{"formula": "conversion of adsorbed CpIr(cod) into adsorbed CpIr(cyclo[CH2CH2CHCHCH2CHCHCH]) plus adsorbed H on iridium (100)", "case": "cod: 1,5-cyclooctadiene", "xc": "harmonic transition-state theory on RPBE//rev-vdW-DF2", "remark": "an adsorbate's ring lies on the surface, and has nearly left its metal", "log10 of the reverse rate constant in s⁻¹ at 300 °C, per site at unit coverages": -8.9}
{"formula": "the reaction MoOCl4* + SiI3* → MoOCl3* + SiClI3* on Si-terminated Mo5Si3(110)", "xc": "harmonic transition-state theory on optB88-vdW//rev-vdW-DF2", "remark": "the same calculation in rev-vdW-DF2 missed its lab check on barriers; a bond is so stretched that an adsorbate may be little more than its pieces; a much lower path may exist; the path's real top is probably higher; only an estimate, as no saddle converged", "log10 of the reverse rate constant in s⁻¹ at 300 °C, per site at unit coverages": -15.7}
{"formula": "reaction Si2H6* → 2 SiH3* on Si-terminated tetragonal MoSi2(112) precovered with 3.6 (Cp) per nm²", "case": "slab cell with a surface area of 1.65 nm²", "xc": "harmonic transition-state theory on rev-vdW-DF2", "remark": "this method missed its lab check on clean surfaces' barriers; the layer rearranges into a higher form than its reference, and a lower one may exist; the barrier may be too high, as the path starts above the reactants' lowest state; the search may have missed a lower arrangement of the layer", "log10 of the reverse rate constant in s⁻¹ at 300 °C, per site at unit coverages": -2.2}
{"formula": "the reaction Ti(CH3)Cl* → Ti(CH3)* + Cl* on Al-terminated Al3Ti(110) precovered with 5.7 Al(CH3) per nm²", "case": "1.4 nm² cell", "xc": "harmonic transition-state theory on r2SCAN+rVV10//rev-vdW-DF2", "remark": "the same calculation in rev-vdW-DF2 missed its lab check on clean surfaces' barriers; an adsorbed state may be short-lived; the layer has a lower arrangement that the search missed; the barrier may be too high, as the path starts above the reactants' lowest state; the layer rearranges into a higher form than its reference, and a lower one may exist; the search may have missed a lower arrangement of the layer", "log10 of the reverse rate constant in s⁻¹ at 300 °C, per site at unit coverages": 6.8}
{"formula": "decomposition of surface-bound SiH3Cl to surface-bound SiH3 and Cl on Si-terminated IrSi(011) (b < a < c) bearing an Si precoverage of 7.6 per nm²", "case": "slab cell with a surface area of 1.57 nm²", "xc": "harmonic transition-state theory on r2SCAN+rVV10//rev-vdW-DF2", "remark": "the same calculation in rev-vdW-DF2 missed its lab check on clean surfaces' barriers; the surface itself rearranges", "log10 of the reverse rate constant in s⁻¹ at 300 °C, per site at unit coverages": -2.6}
{"formula": "the reaction Si2H6* → SiH3SiH2* + H* on Si-terminated Mo3Si(110) precovered with 8.9 Cl per nm²", "case": "1.35 nm² cell", "xc": "harmonic transition-state theory on optB88-vdW//rev-vdW-DF2", "remark": "the same calculation in rev-vdW-DF2 missed its lab check on clean surfaces' barriers; the layer rearranges into a higher form than its reference, and a lower one may exist; no saddle, and the path may rise further", "log10 of the reverse rate constant in s⁻¹ at 300 °C, per site at unit coverages": 8.4, "log10 of the unblocked reaction probability per gas-surface encounter at 300 °C (no blocking by the layer)": -12.6}
{"formula": "Langmuir–Hinshelwood step WF6* + SiH3* → WF5* + SiH3F* on W(110)", "xc": "harmonic transition-state theory on optB88-vdW//rev-vdW-DF2", "remark": "the same calculation in rev-vdW-DF2 missed its lab check on barriers; DFT didn't follow the whole path", "log10 of the reverse rate constant in s⁻¹ at 300 °C, per site at unit coverages": -4.5}
{"formula": "HBr* → Br* + H* on Hf/N-terminated HfN(100)", "xc": "harmonic transition-state theory on optB88-vdW//rev-vdW-DF2", "remark": "the same calculation in rev-vdW-DF2 missed its lab check on barriers; probably too high; no saddle, as the path falls straight to the products; a reactant or product has no intact minimum", "log10 of the reverse rate constant in s⁻¹ at 300 °C, per site at unit coverages": -8.6}
{"formula": "reaction Al(Me-amd)I2* → AlI2* + Me-amd* on Al/Cu-terminated θ-CuAl2(101)", "case": "Me-amd: N,N'-dimethylacetamidinate", "xc": "harmonic transition-state theory on optB88-vdW//rev-vdW-DF2", "remark": "the same calculation in rev-vdW-DF2 missed its lab check on barriers; a lower minimum than the products' lies just after the saddle", "log10 of the reverse rate constant in s⁻¹ at 300 °C, per site at unit coverages": 13.1}
{"formula": "the reaction SiHF3* → SiF3* + H* on Rh(100)", "xc": "harmonic transition-state theory on RPBE//rev-vdW-DF2", "remark": "it probably has a faster way to split; no saddle was found on the path", "log10 of the reverse rate constant in s⁻¹ at 300 °C, per site at unit coverages": 3.9, "log10 of the probability of reaction per surface impingement from the gas at 300 °C": -3.5}
{"formula": "the reaction Si2H6* → 2 SiH3* on Si-terminated CoSi2(111) precovered with 6.3 CH2CHCH2 per nm²", "case": "1.12 nm² cell", "xc": "harmonic transition-state theory on r2SCAN+rVV10//rev-vdW-DF2", "remark": "the same calculation in rev-vdW-DF2 missed its lab check on clean surfaces' barriers; the surface itself rearranges; the layer rearranges into a higher form than its reference, and a lower one may exist; the search may have missed a lower arrangement of the layer; no saddle, and the path may rise further", "log10 of the reverse rate constant in s⁻¹ at 300 °C, per site at unit coverages": 1.2}
{"formula": "reaction Al(CH3)2(Cp)* → Al(CH3)2* + (Cp)* on Al-terminated NiAl(100)", "xc": "harmonic transition-state theory on RPBE//rev-vdW-DF2", "remark": "no saddle was found on the path", "log10 of the reverse rate constant in s⁻¹ at 300 °C, per site at unit coverages": 5.1, "log10 of the probability of reaction per surface impingement from the gas at 300 °C": 0.0}
{"formula": "reaction SiH3CH3* → CH3* + SiH3* on Si-terminated MnP-type RhSi(011) (axes b < a < c) precovered with 4.4 CH2CHCH2 per nm²", "case": "slab cell with a surface area of 1.58 nm²", "xc": "harmonic transition-state theory on optB88-vdW//rev-vdW-DF2", "remark": "the same calculation in rev-vdW-DF2 missed its lab check on clean surfaces' barriers; the layer rearranges into a higher form than its reference, and a lower one may exist; the barrier may be too high, as the path starts above the reactants' lowest state", "log10 of the reverse rate constant in s⁻¹ at 300 °C, per site at unit coverages": -26.1}
{"formula": "surface decomposition of Ru(C6H6)(1,3-cyclohexadiene)* to Ru(cyclo[CCHCHCHCHCH])(1,3-cyclohexadiene)* + H* on Ru(0001) bearing 7.5 CO per nm²", "case": "1.59 nm² cell, chd: 1,3-cyclohexadiene", "xc": "harmonic transition-state theory on RPBE//rev-vdW-DF2", "remark": "an adsorbate's ring lies on the surface, and has nearly left its metal", "log10 of the reverse rate constant in s⁻¹ at 300 °C, per site at unit coverages": 6.0}
{"formula": "AlH3* → AlH2* + H* on Pt(111)", "xc": "harmonic transition-state theory on rev-vdW-DF2", "remark": "this method missed its lab check on barriers; a bond is so stretched that an adsorbate may be little more than its pieces", "log10 of the reverse rate constant in s⁻¹ at 300 °C, per site at unit coverages": 9.6}
{"formula": "AlH2(CH3)* fragmentation step giving AlH2* + CH3* on a RuAl(110) slab with an Al/Ru mixed termination", "xc": "harmonic transition-state theory on RPBE//rev-vdW-DF2", "remark": "the barrier may be far too high, as the path may not begin at the reactant's lowest pose; no saddle, as the path falls straight to the products", "log10 of the reverse rate constant in s⁻¹ at 300 °C, per site at unit coverages": 10.5, "log10 of the probability of reaction per surface impingement from the gas at 300 °C": 0.0}
{"formula": "elementary step *H2O2 → 2 *OH on Mo(110) in the presence of 12.5 preadsorbed CO species per nm²", "case": "slab cell with a surface area of 1.12 nm²", "xc": "harmonic transition-state theory on RPBE//rev-vdW-DF2", "remark": "no saddle was found on the path", "log10 of the reverse rate constant in s⁻¹ at 300 °C, per site at unit coverages": -23.6}
{"formula": "splitting of surface-bound SiH2Cl2 into surface-bound SiHCl2 and one hydrogen adatom on the Si termination of C54-TiSi2(111) precovered with C6H6 at an areal density of 1.7 nm⁻²", "case": "slab cell with a surface area of 1.82 nm²", "xc": "harmonic transition-state theory on rev-vdW-DF2", "remark": "this method missed its lab check on clean surfaces' barriers", "log10 of the reverse rate constant in s⁻¹ at 300 °C, per site at unit coverages": 7.9, "log10 of the unblocked reaction probability per gas-surface encounter at 300 °C (no blocking by the layer)": 0.0}
{"formula": "CO* → C* + O* at the Ni/Si-terminated NiSi(111) surface covered beforehand by 8.6 CO per square nanometre", "case": "slab cell with a surface area of 1.16 nm²", "xc": "harmonic transition-state theory on rev-vdW-DF2", "remark": "this method missed its lab check on clean surfaces' barriers; the surface itself rearranges; the layer rearranges into a higher form than its reference, and a lower one may exist; the barrier may be far too high, as the path may not begin at the reactant's lowest pose", "log10 of the reverse rate constant in s⁻¹ at 300 °C, per site at unit coverages": -9.7}
{"formula": "surface reaction CNH_ads → NH_ads + C_ads at the Si/Ti-terminated (0001) surface of Ti5Si3", "xc": "harmonic transition-state theory on r2SCAN+rVV10//rev-vdW-DF2", "remark": "the same calculation in rev-vdW-DF2 missed its lab check on barriers; run without spin, with rev-vdW-DF2's change with spin added; the program warned about an electronic state; an adsorbed atom has sunk below the surface; no saddle was found on the path", "log10 of the reverse rate constant in s⁻¹ at 300 °C, per site at unit coverages": -17.8}
{"formula": "surface reaction NiCl2* → NiCl* + Cl* on nickel-terminated δ-Ni2Si(100) (axes b < a < c) precovered with 11.5 hydrogen atoms/nm²", "case": "slab cell with a surface area of 1.05 nm²", "xc": "harmonic transition-state theory on rev-vdW-DF2", "remark": "this method missed its lab check on clean surfaces' barriers; the layer rearranges into a higher form than its reference, and a lower one may exist", "log10 of the reverse rate constant in s⁻¹ at 300 °C, per site at unit coverages": 4.6}
{"formula": "Co(PF3)4* → Co(PF3)3* + PF3* on Co(0001)", "xc": "harmonic transition-state theory on r2SCAN+rVV10//rev-vdW-DF2", "remark": "the same calculation in rev-vdW-DF2 missed its lab check on barriers; a bond is so stretched that an adsorbate may be little more than its pieces; a ligand is bound by another atom than usual; its magnetic state may differ from rev-vdW-DF2's", "log10 of the reverse rate constant in s⁻¹ at 300 °C, per site at unit coverages": -11.2}